{"formula": "wurtzite magnesium oxide", "sg": "P63mc", "case": "[1-100], [11-20] shear strain component = +2.25%", "xc": "rigid-ion Morse (force field)", "wavenumber of the lowest-lying optical phonon at the Brillouin zone centre (negative if imaginary) [cm⁻¹]": 156.5}